DFT results

Ag atom at the [1-210]-axis symmetric tilt grain boundary on the (10-13) plane of hcp Ru, one solute per 0.67 nm² of GB, occupying the most loosely packed Ru site | DFT (r2SCAN) (remark: this method missed its lab check) | E_seg vs. substitutional solute in bulk Ru (E_seg < 0: segregation favored) -0.74 eV